Computed values

wolfram (W) (Im-3m), substitutional lanthanum by PBEsol on r²SCAN geometries (remark: not checked against measurements; may not be converged with the cell's size) => heat of solution of La from bulk lanthanum 3.72 eV
tantalum(III) nitride (TaN) (P-6m2), iron interstitial defect by RPBE on r²SCAN geometries (remark: not checked against measurements) => heat of solution of Fe from bulk iron 6.75 eV
iridium monosilicide (IrSi) (Pnma), argon interstitial defect, most stable site, Ar next to 4 Ir and 5 Si, host Si/Ir displaced off the lattice sites, Ar taken from Ar gas by r²SCAN+rVV10 on rescaled r²SCAN geometries (remark: not checked against measurements; the small cell strains the interstitial, raising its energy) => heat of solution without zero-point correction 8.08 eV, heat of solution with the ZPE correction calculated in r2SCAN 8.12 eV
tungsten monocarbide (WC) (P-6m2), titanium incorporated on the tungsten sublattice by PBEsol on r²SCAN geometries (remark: not checked against measurements; may not be converged with the cell's size) => defect formation energy of dissolved Ti, chemical potentials fixed by bulk Ti and bulk W 0.16 eV
niobium(III) nitride (NbN) (P-6m2), zinc incorporated on the niobium sublattice by PBEsol on r²SCAN geometries (remark: not checked against measurements) => defect formation energy of dissolved Zn, chemical potentials fixed by bulk Zn and bulk Nb 4.06 eV
niobium trialuminide (NbAl3) (I4/mmm), scandium incorporated on the niobium sublattice by optB86b-vdW on r²SCAN geometries (remark: not checked against measurements) => defect formation energy of dissolved Sc, chemical potentials fixed by bulk Sc and bulk Nb 0.40 eV
titanium aluminum nitride TiAlN2 (I41/amd), bound Cl–vacancy pair, with the vacancy on the N site,, Cl next to 3 Al and 3 Ti and 2 N, including the vacancy's formation, Cl taken from Cl2 gas, removed N referred to the pure element by r²SCAN+rVV10 on rescaled r²SCAN geometries (remark: not checked against measurements) => heat of solution without zero-point correction 5.23 eV, heat of solution with the ZPE correction calculated in r2SCAN 5.28 eV
an extra Co atom in amorphous Al2SiO5, charge +2, Fermi level at mid-gap, mean over cells' lowest sites by DD-PBE0 on r²SCAN geometries (remark: not checked against measurements; a learned potential made the glass) => insertion energy relative to an isolated Co atom -3.74 eV
tantalum nitride Ta4N5 (I4/m), zirconium interstitial defect by r2SCAN (remark: not checked against measurements; it pushes an atom of Ta off its site) => heat of solution of Zr from bulk zirconium -0.72 eV
amorphous phase of GeSe, one N2 molecule, at one cell's lowest site, centred 3.34 Å from the nearest atom of the undisturbed glass, closest contact N to Ge 3.35 Å by rev-vdW-DF2 on r²SCAN+rVV10 geometries (remark: not checked against measurements; a learned potential made the glass) => E_sol (vs. free gas, < 0 if bound) -0.21 eV
Na atom dissolved interstitially in amorphous HfAl2O5, charge +1, Fermi level at mid-gap, mean over cells' lowest sites by DD-PBE0 on r²SCAN geometries (remark: not checked against measurements; a learned potential made the glass; the glass settled further in some cells) => insertion energy relative to an isolated Na atom -2.89 eV
amorphous phase of ZrSiO4, one triplet O2 molecule, at one cell's lowest site, centred 2.43 Å from the nearest atom of the undisturbed glass, closest contact O to O 2.44 Å by r²SCAN+rVV10 (remark: not checked against measurements; a learned potential made the glass; the search can miss sites where the gas takes an electron or reacts) => E_sol (vs. free gas, < 0 if bound) 0.14 eV, zero-point energy correction to the solution energy 0.05 eV
MoC (P-6m2), interstitial Au by optB86b-vdW on r²SCAN geometries (remark: not checked against measurements; it pushes an atom of C off its site) => heat of solution of Au from bulk gold 11.17 eV
niobium subnitride (Nb2N) (P-31m), lanthanum incorporated on the niobium sublattice, rich limits set by the pure elements or spontaneous vacancies, ignoring other compounds by optB86b-vdW on r²SCAN geometries (remark: not checked against measurements) => La impurity formation energy in the Nb-rich limit, referenced to bulk La 2.59 eV, La impurity formation energy in the N-rich limit, referenced to bulk La 1.01 eV
nickel disilicide (NiSi2) (Fm-3m), iridium incorporated on the nickel sublattice by PBEsol on r²SCAN geometries (remark: not checked against measurements) => defect formation energy of dissolved Ir, chemical potentials fixed by bulk Ir and bulk Ni -0.55 eV
elemental ruthenium (Ru) (P63/mmc), bound vacancy–sulfur pair, S next to 9 Ru, including the vacancy's formation, S taken from S2 gas by r²SCAN+rVV10 on rescaled r²SCAN geometries (remark: not checked against measurements) => heat of solution without zero-point correction 1.12 eV, heat of solution with the ZPE correction calculated in r2SCAN 1.13 eV
W2C (P-31m), Pt on C's site, the lowest of the inequivalent sites, rich limits set by the pure elements or spontaneous vacancies, ignoring other compounds by optB86b-vdW on r²SCAN geometries (remark: not checked against measurements) => Pt impurity formation energy in the W-rich limit, referenced to bulk Pt 4.54 eV, Pt impurity formation energy in the C-rich limit, referenced to bulk Pt 4.69 eV
Ir atom dissolved interstitially in amorphous GeS2, charge 0, mean over cells' lowest sites by HSE06 on r²SCAN geometries (remark: not checked against measurements; a learned potential made the glass; the guest binds to a flaw of the glass in some cells) => insertion energy relative to an isolated Ir atom -6.63 eV
columbium carbide (NbC) (Fm-3m), bound O–vacancy pair, with the vacancy on the Nb site,, O next to 5 Nb, host C displaced off the lattice sites, including the vacancy's formation, O taken from H2O with release of H2, removed Nb referred to the pure element by r2SCAN (remark: not checked against measurements; the defect's cell may have distorted, which slightly raises its energy) => heat of solution without zero-point correction 4.63 eV, solution energy E_sol including zero-point energy 4.39 eV
trinickel silicide (Ni3Si) (Pm-3m), silver incorporated on the nickel sublattice by RPBE on r²SCAN geometries (remark: not checked against measurements) => defect formation energy of dissolved Ag, chemical potentials fixed by bulk Ag and bulk Ni 1.78 eV
molybdenum mononitride (MoN) (Pnma), gold incorporated on the nitrogen sublattice, rich limits set by the pure elements or spontaneous vacancies, ignoring other compounds by PBEsol on r²SCAN geometries (remark: not checked against measurements; the perfect host can distort, which makes this less sure) => Au impurity formation energy in the Mo-rich limit, referenced to bulk Au 5.96 eV, Au impurity formation energy in the N-rich limit, referenced to bulk Au 7.03 eV
tantalum nitride Ta5N6 (P63/mcm), zinc incorporated on the tantalum sublattice, the lowest of the inequivalent sites by r2SCAN (remark: not checked against measurements; the ideal crystal is unstable in this method) => defect formation energy of dissolved Zn, chemical potentials fixed by bulk Zn and bulk Ta 1.13 eV
Ni2Si (Pnma), Be on Si's site by r2SCAN (remark: not checked against measurements) => defect formation energy of dissolved Be, chemical potentials fixed by bulk Be and bulk Si 0.40 eV
ruthenium monoaluminide (RuAl) (Pm-3m), hafnium incorporated on the aluminum sublattice by PBEsol on r²SCAN geometries (remark: not checked against measurements) => defect formation energy of dissolved Hf, chemical potentials fixed by bulk Hf and bulk Al -0.27 eV
single Ta atom inserted into an organosilicate glass network (SiCOH) with a 2:3 ratio of methyl groups to Si atoms, charge 0, mean over cells' lowest sites by HSE06 on r²SCAN geometries (remark: not checked against measurements; the glass is a bond-switching model) => insertion energy relative to an isolated Ta atom -3.41 eV
titanium monosilicide (TiSi) (Pnma), rhenium incorporated on the titanium sublattice, rich limits set by the pure elements or spontaneous vacancies, ignoring other compounds by RPBE on r²SCAN geometries (remark: not checked against measurements) => Re impurity formation energy in the Ti-rich limit, referenced to bulk Re 1.75 eV, Re impurity formation energy in the Si-rich limit, referenced to bulk Re 0.27 eV
interstitial Ni atom in organosilicate glass (SiCOH) with a single methyl group per Si, charge -1, Fermi level at mid-gap, mean over cells' lowest sites by PBEsol on r²SCAN geometries (remark: not checked against measurements; the glass is a bond-switching model) => incorporation energy with respect to bulk Ni 5.22 eV, insertion energy relative to an isolated Ni atom -0.24 eV
a-SiO_x with x = 1.5 (simulation cell: Si44O66), one triplet O2 molecule, at one cell's lowest site, centred 2.83 Å from the nearest atom of the undisturbed glass, closest contact O to O 2.88 Å by rev-vdW-DF2 on r²SCAN+rVV10 geometries (remark: not checked against measurements; the glass is a bond-switching model; the search can miss sites where the gas takes an electron or reacts) => E_sol (vs. free gas, < 0 if bound) -0.22 eV
OsAl (Pm-3m), Y on Os's site, rich limits set by the pure elements or spontaneous vacancies, ignoring other compounds by r2SCAN (remark: not checked against measurements) => Y impurity formation energy in the Os-rich limit, referenced to bulk Y 1.48 eV, Y impurity formation energy in the Al-rich limit, referenced to bulk Y 0.59 eV